tetragonal BaSrZr2O6 (#123), -1.5% biaxial strain parallel to (001)
functional: GGA-PBEsol
ε_⊥ (normal to the (001) plane): 0.762 %